Simulation summary

| Crystal | Symmetry | Functional | Result |
|---|---|---|---|
| Fe2PtNi | Pmmm, orthorhombic | GGA-PBEsol | volume 12.3 Å³/atom |
| NaBaIn3P4 | P-43m, cubic | GGA-PBE | energy of formation -0.25 eV/atom |